Simulation summary

Crystal & Case & Theory & Remark & Result \\
\hline
thermal ALD of Mo on Mo(110) from Mo(PhEt)2, then NH3 & doses: 10 Pa for 2 s then 100 Pa for 10 s, with 5 s purges, PhEt: ethylbenzene & a mean-field microkinetic model on optB88-vdW//rev-vdW-DF2 (worse than guessing on published processes) & this model missed its lab check; the model has no sink for the precursor's carbon, so any that stays limits growth; no growth of Mo, with solid C favoured; that may be false, as this functional puts deposition too far uphill & net Mo growth per cycle (200 °C) 0.00 atoms/nm²; net Mo growth per cycle (300 °C) 0.00 atoms/nm²; net Mo growth per cycle (400 °C) 0.00 atoms/nm² \\
thermal atomic layer deposition of Mo₃Si from MoOCl₄, followed by Si₂Cl₆ and then H₂, on the Si-terminated Mo₃Si(110) surface & doses: 10 Pa for 2 s then 100 Pa for 10 s then 100 Pa for 10 s, with 5 s purges & a mean-field microkinetic model on rev-vdW-DF2 (worse than guessing on published processes) & this model missed its lab check; some by-products' volatility is assumed; saturation is unsure, as dense layers rebuild the surface; etching, with solid SiO2 favoured; that may be false, as this functional puts deposition too far uphill; the amount may depend on the film's assumed reach; etching may be this functional's error & net Mo growth per cycle (200 °C) -0.45 atoms/nm²; net Si growth per cycle (200 °C) -0.15 atoms/nm² \\
thermal ALD of MoSi₂ on Si-terminated tetragonal MoSi₂(112) using MoBr₄ and then SiH₃N(CH₃)₂ & doses: 10 Pa for 2 s then 100 Pa for 10 s, with 5 s purges & a mean-field microkinetic model on r²SCAN+rVV10//rev-vdW-DF2 (worse than guessing on published processes) & this model missed its lab check; growth from the precursor alone may be false; some by-products' volatility is assumed; saturation is unsure, as dense layers rebuild the surface; self-limited growth; the amount may depend on the film's assumed reach; the outcome rests on a by-product's vapour pressure, which is very unsure & net Mo growth per cycle (400 °C) 11 atoms/nm²; net Si growth per cycle (400 °C) 22 atoms/nm² \\